First-principles data

1. Hf2IrSi2 (space group C2/m), Zn_Si center, 1 out of 12: r2SCAN+SOC density of states within about 0.4 eV of the Fermi energy 0.316 states/eV per atom
2. K2LiGaF6 (space group Fm-3m), Ge substituting for Ga, 1 in 4: SCAN total magnetization of the cell 1 μB, largest atomic spin magnetic moment 0.419 μB
3. VMo4Si10 (space group I4/mmm): r2SCAN meta-GGA formation energy -0.5 eV atom⁻¹
4. AgAu2Sn (space group Cmc21): r2SCAN meta-GGA density of states within about 0.4 eV of the Fermi energy 0.350 states/eV per atom
5. o-MAX TiMo2AlC2, Re_Mo center, 1 out of 16: r2SCAN meta-GGA energy of substitution 0.4 eV
6. ordered Rb0.5K1.5AuP (space group Pm), Au_Rb⁰ center, 32-atom supercell, referenced to the pure elements: DFT-LDA (remark: doubtful: it includes the strain energy of another functional's geometry) E_form 0.7 eV
7. Sc8Si3Te4Se (space group R-3m): vdW-DF3-opt1 density of states within about 0.4 eV of the Fermi energy 0.359 states/eV per atom
8. ordered Zr0.8Ti0.2C (space group C2/m), Hf_Zr center (site 1 of 2), 1 out of 12: HSE06 hybrid DFT (remark: doubtful: it includes the strain energy of another functional's geometry) energy of substitution -0.1 eV
9. AgIn2PSe2 (space group I-4m2): GW (G0W0 from r2SCAN) calculated Eg 0.7 eV
10. Sc4CS3 (space group I4/mmm): HISS calculated Eg 0.0 eV
11. SrRuP2O8 (space group C2/m), As substituting for P, 1 in 6: r2SCAN+D3(BJ)-ATM calculated widest band gap in the vicinity of the Fermi level 0.944 eV, calculated highest occupied to lowest unoccupied eigenvalue gap 0.412 eV
12. (010) Ag2AsS3 surface (space group Imm2), t_film = 22.8 Å: r2SCAN meta-GGA (remark: doubtful) surface energy σ 0.3 J m⁻²
13. FeNi5 (space group Cmmm): HSE06 hybrid DFT calculated Eg 0.0 eV
14. (010) TiV2WN2 surface (space group Imm2), t_film = 8.4 Å: HSE06 hybrid DFT (remark: doubtful: it includes the strain energy of another functional's geometry) surface energy σ 2.1 J m⁻²
15. MgIr2Zn6, (11-20) thin film, ~7 Å slab cut parallel to {10-10} of the hexagonal parent structure, with In occupying the outermost Zn sites: MS-PBEl density of states within about 0.2 eV of the Fermi energy 0.406 states/eV per atom
16. Y10In3Te3 (space group P-62m), Se_Te center, 1 out of 6: r2SCAN+rVV10 energy of substitution -0.3 eV